[RPBE] Ni at the Ru(0001)/N-terminated WC-type TaN(0001) coincidence interface, solute coverage 1 atom per 1.01 nm², 16:13 coincidence cell, 13.9° rotation, TaN strained 2.2% and 2.2% (remark: the same calculation in r2SCAN missed its lab check; an idealized interface, with no sites tried inside the TaN; the fracture surfaces are metastable): Rice-Wang ΔW_sep per solute, solute retained on the cleaved Ru surface (< 0 embrittling) = 0.11 eV
[r²SCAN+rVV10] (001) silicon with a SiO₂ overlayer, Si dangling bond (backed by three Si, a centre of the Pb family) near the interface, 0.9 Å into the Si from interface 1, total charge 0, reaction: Si-F + H2O → Si-OH + HF (remark: one path at one site in one model; not checked against measurements): transition-state energy relative to the isolated neutral passivated site and gas-phase H₂O = 0.87 eV
[HSE06 on r²SCAN+rVV10 geometries] wurtzite Al₀.₆₇Sc₀.₃₃N alloyed with Zn and Hf at 8.33% and 8.33% of the cation sites, respectively, 0 GPa, one Al₂₄Sc₁₆Hf₄Zn₄N₄₈ quasirandom supercell, spatially uniform +P to −P switching through P6_3/mmc (remark: not checked against measurements): ΔE_sw (switching barrier) = 45.5 meV per formula unit
[LAK on r²SCAN geometries] amorphous InZnO_x (In/Zn = 1/2), O atom (bonded to 4 Zn; 3.05 Å from the defect) at an O vacancy (charge 0; the missing O was bonded to 2 In and 2 Zn; nearest metals In at 1.8 Å, Zn at 1.8 Å, Zn at 2.5 Å, In at 2.7 Å and Zn at 3.1 Å) (remark: such values missed their lab check; a learned potential made the glass): ¹⁷O quadrupole coupling constant (C_Q) = -3.66 MHz
[r2SCAN] an extra Cu atom in silicon-rich hydrogenated amorphous silicon nitride (SiN:H) with 13% H, charge +1, mean over cells (remark: not checked against measurements; the glass is a bond-switching model; a lower path may be missing): migration energy barrier to a distance of 10 Å, referenced to the lowest site = 1.54 eV
[PBEsol] antipolar orthorhombic Pbca HfO₂ with cation fractions of 6.25% calcium and 12.5% niobium, 0 GPa, Hf₂₆Nb₄Ca₂O₆₄ quasirandom supercell, single configuration (remark: not checked against measurements): ΔE relative to the polar Pca2_1 phase = -14.0 meV per formula unit
[RPBE] Mn occupying a Co site at the coincidence-site-lattice Σ5 (310)[001] symmetric tilt boundary in fluorite CoSi₂, Γ = 1/0.89 atoms/nm² (remark: not checked against measurements; the host has moments that may be an artifact; the fracture surfaces are metastable): effect of solute on work of separation, per solute atom, Rice-Wang (positive = cohesion-enhancing, negative = embrittling), ground-state solute site on either fracture surface = -0.37 eV
[ωB97X-D3(BJ)] SiH(CH₃)₃ + CH₃SH → Si(CH₃)₃(SCH₃) + H₂ (gas-phase protonolysis): r(Si–S) for the bond formed in the first product = 2.14 angstrom, Mayer bond index for the Si-S bond formed in the first product = 1.10, q_Si (Hirshfeld, product 1) = 0.35 e, second-product H–H separation for the newly formed bond = 0.76 angstrom, Mayer BO (new H-H bond, product 2) = 1.00